Calculated properties

compound & symmetry & theory & mean distance from the Rh site to its 12 nearest neighbours [Å] \\
\hline
MoRh5 & Cm & DFT (LDA) & 2.677 \\
Fe7Rh4Ni3 & Pm & DFT-PBEsol & 2.574 \\